Ge2SeTe (#31) by DFT-r2SCAN => electron effective mass m* 0.32 m_e
InSc4BAs6 (#156) by r²SCAN+rVV10 (remark: doubtful: the gap is so narrow that the bands may be inverted) => electron effective mass m* 0.43 m_e
ZnNa3Cl5 (#140) by DFT-PBEsol => electron effective mass m* 0.38 m_e
Cs2ClBr (R-3m) by DFT-PBE => electron effective mass m* 0.41 m_e
W2Se3Te (#156), ε_[11-20] = -1%, uniaxial by optB88-vdW (remark: doubtful) => electron effective mass m* 0.50 m_e
ZrHfSi2S8 (#119) by DFT-PBE => electron effective mass m* 0.36 m_e
Sr2SnTiO6 (Pmm2) by DFT-PBEsol (remark: doubtful) => electron effective mass m* 1.05 m_e
zinc-blende CdTe (F-43m) by GLLB-SC => electron effective mass m* 0.09 m_e; vs experiment: electron mass 0.096 m_e (zincblende, 298 K)